Simulation summary

## zircon (ZrSiO₄), V(O)–Y(Zr), energetically preferred configuration in each charge state
r²SCAN results
remark: not checked against measurements
charge-state transition level (−1/+1) referenced to the VBM: 2.77 eV
pressure coefficient of the (+1/-1) transition level relative to the valence band maximum: -10 meV/GPa
rate of change with pressure of E_C − E_T for the (+1/-1) level: 38 meV/GPa

## a shorted capacitor of polar (Pca21) ZrO2 (001) between IrAl(110) electrodes, 8 cation planes thick, CsCl-type IrAl strained to fit the film, abrupt single-domain model, polarization counted from cubic fluorite, polarized from bottom to top, with one O moved from the film's outermost layer into the electrode at the bottom interface, one per 80 Å², neutral cell, planes counted from the interface that the polarization points away from
r2SCAN+rVV10 results
remark: not checked against measurements; an electrode reconstructed
energy shift of the bands in cation layer 7 upon defect formation (E_F set to zero): -0.04 eV
energy shift of the bands in cation layer 8 upon defect formation (E_F set to zero): -0.01 eV

## Al₂Y [Fd3̄m, No. 227], V(Al)–Nᵢ
PBEsol + defect scattering theory results
remark: not checked against measurements
residual resistivity increase per at.% of defects, dilute limit: 53.9 μΩ cm per at.%

## rutile SnO2 [P42/mnm], Ga on Sn's site, charge +1, no free-carrier scattering, 1e20 defects/cm³, averaged over directions
r2SCAN + T-matrix and Boltzmann transport results
remark: this method missed its lab check on dopants that give free carriers; the defect's scattering is probably a little low
lattice contribution to the thermal conductivity at 200 K: 44.8 W/(m·K)
lattice contribution to the thermal conductivity at 400 K: 24.2 W/(m·K)
lattice contribution to the thermal conductivity at 600 K: 16.8 W/(m·K)

## the reaction Al(N(CH3)2)2Cl* → Al(N(CH3)2)Cl* + N(CH3)2* on Al/Cu-terminated θ-CuAl2(101)
optB88-vdW//rev-vdW-DF2 results
remark: the same calculation in rev-vdW-DF2 missed its lab check
activation energy from the adsorbed reactant: 0.66 eV
TS energy vs. gas-phase reactant: -1.88 eV

## monoclinic gallia, Liᵢ–Zn(Ga), energetically preferred configuration in each charge state
DD-r2SCAN results
remark: the supercell may bias an open shell's anisotropy; not checked against measurements
biaxial strain coefficient of the formation energy ((001) plane, tensile strain positive) in charge state +2, Fermi energy at the valence-band maximum: -199 meV/%
rate of change of formation energy with axial tensile strain, stress applied along [100] only, charge +2, electron chemical potential at the valence band maximum: -141 meV/%

## AlSb(110) clean surface, reaction As4(g) → As4* (adsorption of a growth species), cell cross-section 1.61 nm² parallel to the surface
r2SCAN+rVV10 results
remark: not checked against measurements
adsorbate binding energy E_b (negative if bound): -0.93 eV

## ZnInGaO₄ (IGZO) [R3m, No. 160], As(In), ordered approximant, net defect charge +2 e, 1×10²⁶ defects/m³, e-ph scattering omitted
PBEsol (partly with r2SCAN force constants) + T-matrix and Boltzmann transport results
remark: the same calculation in r2SCAN missed its lab check on dopants that give free carriers; the real, disordered material conducts heat much less well
mean phonon-defect scattering rate at 3 THz (mass perturbation only): 9.9 ns⁻¹